Computed values

When neutral Ge_{Cu} in CuGe2Ta (P4/nmm) (32-atom cell, chemical potentials of the pure elements) is calculated with HSE06 (remark: doubtful: it includes the strain energy of another functional's geometry), the formation enthalpy is 2.62 eV.